According to r2SCAN with HSE06 band edges, yttrium-site palladium in cubic Y2O3 (Wyckoff 8a site with 6 O neighbours, mean distance 2.28 Å, under the most favourable growth conditions, Δμ_Pd = -0.11 eV and Δμ_Y = -8.04 eV relative to the elemental phases) (remark: the defect may not keep this charge in a larger cell; not checked against measurements) has a formation energy in the +2 charge state with the Fermi level at the valence band maximum of -0.61 eV.